Compound; Case; Method; Remark; Core-level C 1s binding-energy shift (relative to C bonded to 3 H and C in gaseous Sc(MeCp)3) [eV]
α-cristobalite SiO2(101) with 4.9 single silanols per nm²; "C atom (bonded to 3 H and C; one of 3 alike) of intact adsorbed Sc(MeCp)3, coverage 0.61 per nm²"; HSE06 ΔSCF on r2SCAN+rVV10 geometries; "not checked against measurements; partly dissociated, with a bond stretched by over 18%"; -0.41